Calculated properties

monoclinic Nb₂PdS₂Se₄ [C2/m], sheet, 2L; rVV10; density of states within about 0.2 eV of the Fermi level 0.183 states/eV per atom
A15 InNb₃, Zr substituting for In, 1 of 8 replaced; r²SCAN+SOC (remark: doubtful); substitution energy 0.03 eV
orthorhombic AlMn(100) surface [Pmma], thickness t = 14.9 Å; DFT-r2SCAN (remark: doubtful); surface energy 1.54 J/m2
ZrTiNb2N4 [P3m1], (11-20) surface, 4.5 Å film; DFT-HSE06 (remark: doubtful: it includes the strain energy of another functional's geometry); surface energy 2.59 J/m2
Sr2Si [Pnma]; DFT-HSE06; computed smallest direct gap 0.753 eV
Cd2Hg2STe3 [Cm], (010) surface, 11.2 Å film; DFT-HSE06 (remark: doubtful: it includes the strain energy of another functional's geometry); surface energy 0.17 J/m2
AgBSe₂, (110) film, thickness ≈ 8 Å, indices referred to the ordered cell; sX-LDA; computed band gap 2.27 eV
tetragonal AlGa₆La [P4/mmm], neutral vacancy on the Al sublattice, 32-atom host supercell; DFT-r2SCAN; density of states within about 0.4 eV of the Fermi level 0.341 states/eV per atom
monoclinic Sc₆SeTe₂(010) surface [C2/m], thickness t = 5.7 Å; DFT-PBEsol; density of states within about 0.2 eV of the Fermi level 1.234 states/eV per atom
Nb2TiC3 [C2/m], (010) surface, 4.7 Å film; DFT-r2SCAN; density of states within about 0.2 eV of the Fermi level 0.449 states/eV per atom
monoclinic Pb₄S₂SeTe [Pm], neutral vacancy on the S sublattice (site 1 of 2), vs. pure elements, 32 atoms/cell; DFT (LDA) (remark: doubtful: it includes the strain energy of another functional's geometry); formation energy 2.48 eV
tetragonal AlNb₅W₄(101) surface [P4/mmm], thickness t = 9.5 Å; DFT-r2SCAN; mean distance to the nearest neighbour 2.698 Å; distance between the film's outermost nuclei 8.945 Å; shortest distance between two atoms 2.606 Å
trigonal AlAuCa [P31m], neutral Au antisite on the Ca site, vs. pure elements, 27 atoms/cell; MS2 (remark: doubtful: it includes the strain energy of another functional's geometry); formation energy 1.32 eV
Pd2NiF8 [C2/m]; WC (remark: not the ground state; doubtful); net magnetic moment 0.20 μB/atom
B19 PtTi(110) surface, thickness t = 8.2 Å; DFT-PBEsol; surface energy 2.23 J/m2
Pt(311) surface, thickness t = 5.9 Å; DFT-r2SCAN; work function 5.99 eV; vs expt.: Pt (Fm-3m): work function = 5.64 eV (polycrystal, photoelectric effect)